Simulation summary

C14H16N2O8Zn (space group P-1, no. 2) was studied in r2SCAN+SOC, where its electrical conductivity per relaxation time σ/τ of the undoped material in its most conductive direction at 900 K equals 8.4e-05 ×10¹⁸ per Ω m s, its relaxation-time-normalized conductivity at 900 K (undoped, second-highest principal value) equals 2.3e-05 ×10¹⁸ per Ω m s and its undoped σ/τ along the least conducting axis at 900 K equals 7.8e-06 ×10¹⁸ per Ω m s. Within DFT (r2SCAN), Nb3Sb2Te5 (space group I-43m, no. 217) (remark: signs depend on the cell's orientation) is found to have an electro-optical coefficient r41 of 0.03 pm/V. Ca2CuGaIr (space group Imm2, no. 44) was studied in DFT (r2SCAN), where its principal EFG component V_zz at the Ir site equals -22.9 ×10²¹ V/m² and its η_Q(Ir) equals 0.75. Within DFT (r2SCAN), NiRu5V6 (space group Imm2, no. 44) is found to have an energy above the ground-state hull of 51 meV atom⁻¹, a cohesive energy of 5.62 eV atom⁻¹, an electronic DOS g(E_F) of 0.75 per eV per atom, an unenhanced Sommerfeld coefficient γ of 21.2 mJ/(mol K²) and a crystallographic density D_x of 9.12 g cm⁻³. amorphous GeTeS (atomic ratio Ge:Te:S = 7:54:39) was studied in r2SCAN+rVV10, where its energy of formation from the elements equals 0.044 eV atom⁻¹. AgMg3Pt2 (space group Cmmm, no. 65) was studied in DFT (r2SCAN), where its principal EFG component V_zz at the Pt site equals -14.6 ×10²¹ V/m² and its η_Q(Pt) equals 0.14. GeNa2O4Zn (space group Pc, no. 7) was studied in DFT (r2SCAN), where its one-dimensional rms displacement of Na atoms at 0 K equals 0.065 Å, its one-dimensional rms displacement of Zn atoms at 0 K equals 0.043 Å, its one-dimensional rms displacement of Ge atoms at 0 K equals 0.037 Å and its one-dimensional rms displacement of O atoms at 0 K equals 0.060 Å. Within r2SCAN with HSE06 band edges, chlorine replacing oxygen (ClO) in perovskite calcium tin oxide (4c site at fractional coordinates (0.46, 0.25, 0.6), growth optimized for forming this defect) (remark: further charges may be stable) is found to have a formation energy at the VBM for charge state +1 of -0.73 eV. Within DFT (r2SCAN), CdGd4Pt (space group F-43m, no. 216) is found to have a principal EFG component V_zz at the Pt site of 36.4 ×10²¹ V/m² and a η_Q(Pt) of 0.24. Within DFT (r2SCAN), IrNi2Rh2 (space group R-3m, no. 166) is found to have a principal EFG component V_zz at the Ir site of 7.94 ×10²¹ V/m², a η_Q(Ir) of 0.00, an Ir quadrupolar coupling constant C_Q (absolute value) of 157 MHz and a highest nuclear quadrupole resonance frequency of iridium of 78.3 MHz. CCoNiSc2 (space group P4/mmm, no. 123) was studied in r2SCAN+SOC, where its orbital contribution to the C magnetic moment with spins oriented along the a axis equals 0.002 μB. Al2Co3Si (space group P4/mmm, no. 123) was studied in r2SCAN+SOC, where its orbital moment μ_L of Si for spins parallel to the c axis equals -0.003 μB and its orbital contribution to the Si magnetic moment with spins oriented along the a axis equals -0.002 μB. Within r2SCAN+rVV10 with HSE06 band edges, a film of strontium stannate (010) on lead chlorofluoride (001) (remark: this method missed its lab check) is found to have a CBO (SrSnO3 − PbClF) of -1.70 eV. Within G0W0 from r2SCAN, frohbergite (iron ditelluride) (r2SCAN-optimized structure) is found to have a calculated minimum direct band gap of 1.11 eV. bismuth(0001) bonded to anatase-type titanium dioxide (001) was studied in r2SCAN+rVV10 (remark: this method failed a lab check: a work of adhesion's change between two substrates), where its equilibrium contact angle equals 55 deg. Within DFT (r2SCAN), Al2CaIr (space group Pnma, no. 62) is found to have an Ir quadrupolar coupling constant C_Q (absolute value) of 330 MHz and a highest nuclear quadrupole resonance frequency of iridium of 170 MHz. Within r2SCAN+SOC, Rh4Cu3Ge (space group I4/mmm) is found to have an orbital moment μ_L of Rh for spins parallel to the c axis of 0.028 μB and an orbital contribution to the Rh magnetic moment with spins oriented along the a axis of 0.028 μB. Within r2SCAN+SOC, F6InMnSc (space group P312, no. 149) is found to have an orbital moment μ_L of Mn for spins parallel to the c axis of 0.002 μB and a Mn orbital moment for magnetization along [1 −1 0] of 0.002 μB. The 189Os nuclear gamma resonance (NGR) spectrum of CaNiO8Os2 (space group Cmmm, no. 65) was studied in DFT (r2SCAN), where its Os quadrupole interaction eQV_zz equals 12.67 mm/s, its principal EFG component V_zz at the Os site equals 17.8 ×10²¹ V/m² and its η_Q(Os) equals 0.12. Within r2SCAN+rVV10 with HSE06 band edges, 1L bismuth oxyiodide/silver(111) (remark: this method failed a lab check: a barrier's change between two contacts, against spectra) is found to have a φ_Bn of -0.665 eV. Within DFT (r2SCAN), B4Ga3O12Sr (space group R32, no. 155) is found to have a root-mean-square displacement of oxygen along the c axis at 298 K of 0.094 Å and an O RMS displacement ⊥ c at 298 K of 0.079 Å. Within DFT (r2SCAN), BiP2S6Tl (space group P2_1, no. 4) is found to have a one-dimensional rms displacement of Tl atoms at 0 K of 0.050 Å, a one-dimensional rms displacement of Bi atoms at 0 K of 0.042 Å, a one-dimensional rms displacement of P atoms at 0 K of 0.049 Å and a one-dimensional rms displacement of S atoms at 0 K of 0.059 Å. IrRu5V6 (space group P2/m, no. 10) was studied in DFT (r2SCAN), where its principal EFG component V_zz at the Ir site equals -5.75 ×10²¹ V/m², its η_Q(Ir) equals 0.99, its Ir quadrupolar coupling constant C_Q (absolute value) equals 113 MHz and its highest nuclear quadrupole resonance frequency of iridium equals 65.2 MHz. Within r2SCAN+rVV10 with HSE06 band edges, manganese replacing cadmium (MnCd) in ordered Hg0.5Cd0.5Te (space group Pmn2_1, no. 31) (at the defect's most favorable μ limit) is found to have a defect formation energy E^f for a mid-gap Fermi level of 0.06 eV.